Computed values

Within PET-OMat-S (machine-learned potential), SrAg2AlGe (Imm2) is found to have a shear modulus (VRH average) of 23.17 GPa, a Hill-averaged Young's modulus of 61.16 GPa, a polycrystalline Poisson's ratio ν (Hill average) of 0.320, a longitudinal sound speed in the polycrystalline material of 3.812 km/s, a polycrystalline transverse sound velocity of 1.962 km/s and a θD^el of 232.6 K.

Within PET-OMat-S (machine-learned potential), V6IrGa intermetallic (Pm-3) is found to have a shear modulus (VRH average) of 90.60 GPa, a Hill-averaged Young's modulus of 235.3 GPa, a single-crystal elastic constant C11 of 362.4 GPa, a single-crystal elastic constant C12 of 110.6 GPa, a single-crystal elastic constant C44 of 72.50 GPa and a polycrystalline Poisson's ratio ν (Hill average) of 0.298.